DFT results

V₃Mn₅NiGa₃ in I4̄m2 (double counting: fixed, bands: r2scan, kelvin: 600) was studied in r²SCAN+DMFT at 600 K with a fixed double counting, paramagnetic, where its gap in the paramagnetic DMFT spectral function equals 0.0 eV, its maximum single-axis long-lived local moment of the paramagnetic phase from DMFT equals 1.01 Bohr magnetons and its largest equal-time local moment along one axis in DMFT equals 2.27 Bohr magnetons.

BaFeCo₈Si₄ in I4/mcm (double counting: fixed, bands: pbesol, kelvin: 600) was studied in PBEsol+DMFT at 600 K with a fixed double counting, paramagnetic, where its gap in the paramagnetic DMFT spectral function equals 0.0 eV, its DMFT mass enhancement equals 1.76, its electronic specific heat coefficient γ per formula unit from dynamical mean-field theory equals 110.5 mJ/(mol K²), its maximum single-axis long-lived local moment of the paramagnetic phase from DMFT equals 0.79 Bohr magnetons and its largest equal-time local moment along one axis in DMFT equals 1.91 Bohr magnetons.

NbMo₆S₈ in R3̄ (double counting: fixed, bands: pbesol, kelvin: 600) was studied in PBEsol+DMFT at 600 K with a fixed double counting, paramagnetic, where its gap in the paramagnetic DMFT spectral function equals 0.0 eV, its DMFT mass enhancement equals 2.75, its electronic specific heat coefficient γ per formula unit from dynamical mean-field theory equals 52.6 mJ/(mol K²), its maximum single-axis long-lived local moment of the paramagnetic phase from DMFT equals 1.49 Bohr magnetons and its largest equal-time local moment along one axis in DMFT equals 2.10 Bohr magnetons. Measurements on NbMo6S8 (Chevrel phase, R-3) find a band gap of 0 eV (a metal, no gap).

Within PBEsol+DMFT at 600 K with a fixed double counting, paramagnetic, Sc2Mn3Co in Cmcm (double counting: fixed, bands: pbesol, kelvin: 600) is found to have a gap in the paramagnetic DMFT spectral function of 0.0 eV, a maximum single-axis long-lived local moment of the paramagnetic phase from DMFT of 2.13 Bohr magnetons and a largest equal-time local moment along one axis in DMFT of 2.83 Bohr magnetons.